PBE0-D3(BJ)//ωB97X-D3(BJ) run on gas-phase oxygen transfer Ir(hfac)(CO) + N2O → IrO(hfac)(CO) + N2, hfac: hexafluoroacetylacetonate (remark: the same calculation in ωB97M-V missed its lab check on activation energies; strong spin-orbit coupling is left out; a far lower saddle may exist) finished: TS enthalpy relative to isolated reactants (triplet surface, T = 298 K) = 82.7 kJ/mol
HSE06 on r2SCAN geometries run on a-InGaZnO₄ (low density, 4.75 g/cc), In atom (neighbours O at 2.02, 2.11, 2.16 and 2.30 Å; H at 2.37 Å; nearest metal Zn at 2.80 Å; 2.32 Å from the defect) at an O vacancy holding one H (charge 0; as H on metal; the missing O was bonded to 3 In; nearest metals In at 2.2 Å, In at 2.3 Å, In at 2.4 Å, Zn at 3.2 Å and In at 3.7 Å) (remark: a learned potential made the glass; it may ionize in a larger cell; this form is never the stable one in HSE06) finished: s-projected atomic spin population (PAW sphere) = 0.021 electrons, p-projected spin density integrated over the atomic PAW sphere = 0.024 electrons, d-orbital spin population in the atom's PAW sphere = 0.017 electrons
r2SCAN+rVV10 run on hydroxylated monoclinic HfO2(001), with 7.6 bridging OH per nm², reaction O-H* + SiH(NMe2)3 → O-SiH(NMe2)2* + HNMe2 (first ligand exchange), 1.06 nm² cell finished: TS bond length of the new H-N bond = 1.55 Å, TS bond length of the new Si-O bond = 2.21 Å, TS bond length of the scissile O-H bond = 1.04 Å, TS bond length of the scissile Si-N bond = 1.78 Å
harmonic transition-state theory on r2SCAN+rVV10//rev-vdW-DF2 run on reaction IrCp(CO)2* + O* → Ir(CO)2* + cyclo[CH(O)CHCHCHCH]* on Ir(111) precovered with 5.0 O per nm², 1.61 nm² cell (remark: the same calculation in rev-vdW-DF2 missed its lab check on clean surfaces' barriers; an adsorbate's ring lies on the surface, and has nearly left its metal; the barrier may be too low, as DFT didn't follow the whole path; DFT didn't follow the whole path; may be too fast, as any rise to the separated fragments isn't counted) finished: log10 of the forward rate constant in site⁻¹ s⁻¹ at 200 °C and unit coverages = -2.7, log10 of the forward rate constant in site⁻¹ s⁻¹ at 300 °C and unit coverages = 0.2, log10 of the forward rate constant in site⁻¹ s⁻¹ at 400 °C and unit coverages = 2.2
HSE06 hybrid DFT run on HfSiO₄ (I4₁/amd), interstitial molybdenum (Moᵢ), in the lowest form on its migration path (remark: not checked against measurements) finished: relaxation volume ΔV_rel of the +2 charge state, Fermi energy at the valence band edge = 12.4 Å³, ΔV_rel (q = +2, EF = EC) = 20.3 Å³
PBE0-D3(BJ)/SMD//B3LYP-D4 run on the aqueous cleavage of the V-O bond of VO(OH)2-OVO(OH)2 (a cluster model of V2O5) by HF2⁻, 3 further explicit waters, etchant at 1 mol/L, a path on which the metal first binds the new group (remark: this method missed its lab check; the metal has fewer neighbors than in many solids, so may react far more easily than its film; the metal may hold too few waters; ωB97M-V's barriers on metals are below measured ones; forms with a further bridge, which can be much lower, were left out) finished: largest free energy barrier at 25 °C measured from the reactants or any preceding minimum = 39.0 kJ/mol, lg(k/s⁻¹) per bond from Eyring theory at 25 °C and c(etchant) = 1 mol/L = 6.0
r2SCAN meta-GGA run on NbC (Fm3̄m), potassium replacing niobium (K_Nb), rich limits set by the pure elements or spontaneous vacancies, ignoring other compounds (remark: not checked against measurements; may not be converged with the cell's size) finished: K impurity formation energy in the Nb-rich limit, referenced to bulk K = 5.70 eV, K impurity formation energy in the C-rich limit, referenced to bulk K = 5.63 eV
PBEsol on r2SCAN geometries run on La dissolved interstitially in a-SiCN:H with 21% H, mean over cells' lowest sites (remark: not checked against measurements; the glass is a bond-switching model; the guest binds to a flaw of the glass in some cells) finished: ε(0/+) − Ev = 1.91 eV
r2SCAN meta-GGA run on C (Fd3̄m), silicon–aluminum defect pair (Si_C–Al_C), in its lowest form at each charge (remark: the pair may not be bound) finished: relaxation volume ΔV_rel of the -1 charge state, Fermi energy at the valence band edge = 19.7 Å³, ΔV_rel (q = -1, EF = EC) = 18.9 Å³, linear strain dependence of the formation energy under in-plane biaxial tension on (001), defect charge -1, Fermi level pinned at the valence band edge = -992 meV/%, strain sensitivity of the defect formation energy under [110] uniaxial tensile stress, signed minimum over orientations (q = -1, Fermi level at VBM) = -521 meV/%, max. dE_f/dε over orientations (uniaxial stress ∥ [110], tensile ε > 0, q = -1, EF = E_VBM) = -458 meV/%
transition-state theory on r2SCAN+rVV10 run on single adatom of Co at a step of type A (square microfacet) on Mg(0001) (remark: this method missed its lab check on barriers; the adatom is metastable, as it's lower once it enters or rearranges the surface) finished: rate constant k(25 °C) per path for hops along the step's lower edge = 1300 s⁻¹, rate constant k(100 °C) per path for hops along the step's lower edge = 100000 s⁻¹, rate constant k(250 °C) per path for hops along the step's lower edge = 1.5e+07 s⁻¹, rate constant k(400 °C) per path for hops along the step's lower edge = 2.4e+08 s⁻¹
r2SCAN+rVV10 run on shorted VN/PbTiO₃/VN ferroelectric capacitor (tetragonal P4mm film, all layers (001)-oriented), 16 cation planes thick, ending in TiO2 below and PbO above, rock-salt VN strained to fit the film, abrupt single-domain model, polarized away from the top interface, planes counted from the interface that the polarization points away from (remark: not checked against measurements; the electrode is strained by up to 5.3%) finished: DOS at the Fermi level in cation layer 7 = 0.0039 per eV per cation, DOS at the Fermi level in cation layer 8 = 0.35 per eV per cation, DOS at the Fermi level in cation layer 9 = 0.0044 per eV per cation, DOS at the Fermi level in cation layer 10 = 0.42 per eV per cation, DOS at the Fermi level in cation layer 11 = 0.0055 per eV per cation, DOS at the Fermi level in cation layer 12 = 0.55 per eV per cation
r2SCAN meta-GGA run on amorphous Ga-Zn mixed oxide with a molar Ga-to-Zn ratio of 1:2, Zn atom (bonded to 4 O; to 5 O without the defect; 2.31 Å from the defect) at an O vacancy holding one H (charge -1; as H on metal; the missing O was bonded to 1 Ga and 3 Zn; nearest metals Zn at 1.8 Å, Zn at 1.9 Å, Ga at 2.3 Å, Zn at 2.4 Å and Zn at 3.3 Å) (remark: such values missed their lab check; a learned potential made the glass; metals trap two of the electrons, and in HSE06 such forms are almost never as stable as charge +1; includes a lasting rearrangement of the glass) finished: C_Q(⁶⁷Zn) = -24.6 MHz, asymmetry ηQ of the quadrupole coupling tensor = 0.78
r2SCAN meta-GGA run on WSi₂ (C11b), (114)[11̄0] symmetric tilt GB, Sn on W site, substituting on the most open W site, one solute atom per 0.82 nm² (remark: not checked against measurements) finished: segregation energy E_seg (zero: solute substituting in bulk WSi₂, negative: bound) = -1.86 eV
LAK on r2SCAN geometries run on amorphous In-Ga mixed oxide with a molar In-to-Ga ratio of 1:5, O atom (bonded to 3 Ga; 2.46 Å from the defect) at interstitial H (charge +1; as a hydroxyl; nearest metals Ga at 2.4 Å, Ga at 2.5 Å, Ga at 2.6 Å, Ga at 3.0 Å and Ga at 3.4 Å) (remark: such values missed their lab check; a learned potential made the glass) finished: ¹⁷O quadrupolar coupling constant C_Q = 6.72 MHz
LAK ΔSCF on r2SCAN geometries run on amorphous mixed oxide of indium, gallium and zinc in the atomic proportions 3:1:1, In atom (neighbours O at 2.06, 2.13, 2.13, 2.14 and 2.19 Å; nearest metal In at 3.13 Å; 2.26 Å from the defect) at an O vacancy (charge +2; the missing O was bonded to 2 In and 1 Ga; nearest metals Ga at 2.1 Å, In at 2.2 Å, In at 2.3 Å, In at 3.2 Å and Zn at 3.3 Å) (remark: not checked against measurements; a learned potential made the glass; includes a lasting rearrangement of the glass; without the cell's charged background, about 0.2 eV higher per unit of positive charge) finished: core-electron binding energy shift ΔCEBE of In 3d from the In mean in the defect-free film = 0.11 eV
PBEsol on HSE06 geometries run on θ-Al₂O₃, oxygen divacancy (V_O–V_O), charge +1, spin 1/2, on the O site with 3 Al at a mean 1.83 Å and the O site with 3 Al at a mean 1.79 Å, about C1 symmetry, nucleus: Al with 3 O at 1.77 to 1.82 Å, 2.62 Å from the atom with the most spin (remark: this charge is never the stable one; the isotropic part lacks core polarization) finished: ²⁷Al isotropic hyperfine coupling constant = 132 MHz, b(²⁷Al) = (A∥ − A_iso)/2 = 7.60 MHz
r2SCAN molecular dynamics run on BN, N primary knock-on atom (PKA), hexagonal BN structure, bonded to 3 B, 192-atom cell at 0 K, at r2SCAN+rVV10's lattice, kicked about 3° off [10-10], 57° from pointing at a bonded neighbour, on a line that passes 0.1 Å from the B atom 2.9 Å ahead, one trajectory after a recoil of 32.6 eV finished: E_kin of the PKA at 27.13 fs = 1.67 eV, E_kin of the PKA at 38.39 fs = 0.43 eV, E_kin of the PKA at 58.36 fs = 0.60 eV, E_kin of the PKA at 88.23 fs = 0.66 eV, E_kin of the PKA at 131.4 fs = 0.04 eV, E_kin of the PKA at 195.87 fs = 0.12 eV
HSE06 hybrid DFT run on an N dangling bond (backed by three Ga) with Se in place of the N near the interface of SiO2 on the polar faces of GaN, 1.0 Å into the GaN from interface 2, the N face, (000-1), of GaN against SiO2 (remark: one site in one model; a metastable level; includes a wider rearrangement of the stack; its depth differs with its charge; this method missed its lab check) finished: E(+2/+1) − EV, with EV of GaN = 0.63 eV
r2SCAN meta-GGA run on amorphous In-Ga-Zn oxide (In:Ga:Zn = 5:1:6), metal atom (of those within 4 Å) whose 1s level changes most at an O vacancy (charge +2) (remark: such values missed their lab check, which had only other elements; a learned potential made the glass; some sites aren't minima in HSE06; some sites include a lasting rearrangement of the glass) finished: ¹¹⁵In NMR quadrupolar coupling magnitude abs(C_Q), averaged over 14 In sites = 288 MHz, min abs(C_Q) for ¹¹⁵In over 14 sites where that atom is In = 73 MHz, max. absolute ¹¹⁵In QCC (C_Q, 14 In sites) = 589 MHz, SD (1σ) of abs(C_Q) for ¹¹⁵In over 14 In sites = 127 MHz, mean magnitude of the ¹¹⁵In quadrupolar coupling constant C_Q over the 7 sites coordinated by 4 O = 335 MHz, mean magnitude of the ¹¹⁵In quadrupolar coupling constant C_Q over the 6 sites coordinated by 5 O = 241 MHz
ωB97X-D3(BJ) run on reaction intermediate of SnCl₂ + AlH(CH₃)₂ → SnHCl + Al(CH₃)₂Cl (ligand exchange, gas phase), singlet, with both the old and the new bonds finished: Sn-Cl bond length (bond that breaks during the reaction) = 2.59 Å, Mayer bond order (MBO) of the Sn–Cl bond cleaved during the reaction = 0.51, Al-H bond length (bond that breaks during the reaction) = 1.76 Å, Mayer bond order (MBO) of the Al–H bond cleaved during the reaction = 0.43, d(Sn–H) for the bond formed by the reaction = 1.94 Å, Sn-H Mayer bond order (bond formed by the reaction) = 0.49
optB86b-vdW on r2SCAN geometries run on HfN (Fm-3m), Ir on Hf's site, rich limits set by the pure elements or spontaneous vacancies, ignoring other compounds (remark: not checked against measurements) finished: Ir impurity formation energy in the Hf-rich limit, referenced to bulk Ir = 4.80 eV, Ir impurity formation energy in the N-rich limit, referenced to bulk Ir = 3.14 eV
ωB97M-V//ωB97X-D3(BJ) run on gaseous ScH(tBu)2, name: bis(tert-butyl)hydridoscandium finished: Sc 3d weight in the excess-electron MO of the rearranged anion = 47 %, Sc 4s weight in the excess-electron MO of the rearranged anion = 27 %, excess-electron orbital weight outside the occupied shells of the isolated atoms (rearranged anion) = 19 %, rms radius of the added electron's orbital after rearrangement of the anion = 2.0 Å
r2SCAN on r2SCAN+rVV10 geometries run on Ru(0001), with a full layer of H in fcc hollows, C atom (bonded to 3 H and C; one of 6 alike) of intact adsorbed SiH2(NHtBu)2, coverage 0.63 per nm² (remark: at best metastable, as a reacted form is lower) finished: initial-state Bader charge of C (no core hole) = 0.04 e, range (max − min) of C 1s shifts over like atoms in the initial-state approximation = 0.16 eV
PBE0-D3(BJ)//ωB97X-D3(BJ) run on the gas-phase ligand exchange Ni(CH2CHCH2)Cp + In(CH3)3 → Ni(CH3)Cp + In(CH2CHCH2)(CH3)2 (remark: not checked against measurements; the saddle lies below the separated products; part of the path wasn't followed, so the barrier may be higher) finished: activation enthalpy at 298 K relative to the separated reactants on the singlet surface = 70.1 kJ/mol
HISS run on AlN, vacancy–calcium defect pair (V_Al–Ca_Al), net spin 2 μB at charge -2 and 1 μB at charge -3, in a metastable form at charge -2 (remark: the pair isn't bound at some charges; such values missed their lab check) finished: 0 K emission peak width (FWHM) for capture of a CBM electron by the -2 charge state = 0.59 eV, free-to-bound emission linewidth at 0 K (hole capture in charge state -3) = 0.56 eV
ωB97X-D3(BJ) run on gaseous Cr(C6H6)(CO)3⁻, doublet, anion of: (benzene)tricarbonylchromium (remark: the ion is at best metastable) finished: ZPVE = 3.420 eV
BEEF-vdW on rev-vdW-DF2 geometries run on adsorbate-free Al(111) surface, ordered monolayer of the thiol C11H25NS (R-SH → RS* + ½ H2, R = 11-aminoundecyl), 3.63 molecules per nm², 1 per cell (remark: not checked against measurements) finished: WF of the uncoated surface = 4.28 eV
r2SCAN+rVV10 run on bare Cu(111) slab, surface Cu atom (bonded to H and 9 Cu; level with the adsorbate-free surface's top heavy atom; one of 3 alike) beside the adsorbed product of the step NMe2* → MeN=CH2* + H* (earlier: NMe2 is adsorbed alone), coverage 1.14 per nm² (remark: the product may have lower forms) finished: r(Cu-H) = 1.74 Å, smallest bond length d(Cu–Cu) = 2.50 Å, largest bonded Cu–Cu distance = 2.59 Å
r2SCAN meta-GGA run on amorphous In-Zn oxide (In:Zn = 1:2), O atom (bonded to 1 In and 3 Zn; 2.64 Å from the defect) at an O vacancy with two H 4.1 and 4.2 Å away (charge 0; as two H on metals; the missing O was bonded to 4 In; the metals nearest to the vacant site are In at 2.3 Å, In at 2.6 Å, In at 2.6 Å, In at 2.8 Å and Zn at 3.0 Å) (remark: such values missed their lab check; a learned potential made the glass; the sign means little, as η is near 1) finished: ¹⁷O quadrupolar coupling constant C_Q = -2.00 MHz, asymmetry ηQ of the quadrupole coupling tensor = 0.90
rev-vdW-DF2 run on adsorbed Cu monomer on Ge(100)-(2×1) with one H at each end of every surface dimer (remark: the same calculation in r2SCAN+rVV10 missed its lab check on metal adatoms; the adatom is metastable, as it's lower once it enters or rearranges the surface) finished: Ead, free-atom reference (negative for exothermic adsorption) = -1.975 eV
rev-vdW-DF2//r2SCAN+rVV10 run on GaN (101̄0) surface, otherwise clean, reaction B(C2H5)3(g) + NH2* → NH(B(C2H5)2)* + C2H6(g) (exchange with a surface group; the two bonds swap partners) at a surface Ga atom, a neighbouring N bears H, 1.32 nm² cell (remark: not checked against measurements) finished: activation energy referenced to an intermediate = 1.14 eV, ETS relative to separated reactants = -0.71 eV, energy barrier of the reverse surface reaction, from adsorbed products = 1.19 eV
optB86b-vdW on r2SCAN geometries run on Al₃Sc (Pm3̄m), vacancy-assisted rhenium migration, on Al's site, paired with a vacancy of Al (remark: not checked against measurements) finished: Eb(solute–vacancy), with Eb > 0 for attraction = 0.11 eV